{"formula": "Mo1 Si2", "sg": "I4/mmm", "case": "substitutional manganese impurity at the molybdenum site (Mn_Mo)", "xc": "GGA-PBEsol", "remark": "it's magnetic in only some functionals", "on-site magnetic moment of the Mn point defect, component along the net moment of the supercell [Bohr magnetons]": 0.00}
{"formula": "Ni1 Si1", "sg": "Pnma", "case": "substitutional manganese impurity at the nickel site (Mn_Ni)", "xc": "GGA-PBEsol", "on-site magnetic moment of the Mn point defect, component along the net moment of the supercell [Bohr magnetons]": 0.70}